Computed values

r²SCAN+rVV10 predicts that GaBO$_3$(10$\bar{1}$4) on GeS(100) has a work of separation of 0.38 J/m², a shortest distance across of 2.78 Å and an interface dipole of 0.15 eV. r2SCAN predicts that Ta2Si on ZnO(10-10) has an interface energy of -1.49 J/m².